Simulation summary

With RPBE on rescaled rev-vdW-DF2 geometries, we obtain for F in place of one Ti atom 2.2 Å below the TiN(100) surface (structural relaxation displaces fluorine from the site) (remark: the same calculation in rev-vdW-DF2 missed its lab check on pure metals; metastable, as a structure with a displaced host atom lies lower) a formation energy of substitutional F on the Ti site relative to HF(g) − 1/2 H2(g) and Ti(s) of 5.45 eV.